[DFT-PBEsol] 5-atom Bi cluster on H-terminated Ru(0001), H in fcc sites at full monolayer coverage, prior to any reaction with the substrate (remark: the same calculation in r2SCAN+rVV10 missed its lab check; a larger cell may hold a lower, longer shape): relative energy of the upright or heaped isomer with respect to the flat-lying isomer = 0.82 eV
[DFT-HSE06] aluminium nitride (AlN), sulfur incorporated on the nitrogen sublattice, charge 0, spin 1/2, about Cs symmetry, nucleus: N with 4 Al at 1.86 to 1.90 Å, 1.88 Å from the atom with the most spin, mean of 2 alike: isotropic part of the nitrogen-14 hyperfine tensor = 36.8 MHz, axial part b of the ¹⁴N hyperfine interaction (A∥ = a_iso + 2b) = 2.19 MHz, quadrupolar coupling constant CQ for nitrogen-14 = -0.45 MHz, EFG asymmetry parameter η = 0.10, net spin within the atom's Voronoi cell = 0.058 electrons, s-projected spin magnetization within the atom's PAW sphere = 0.012 electrons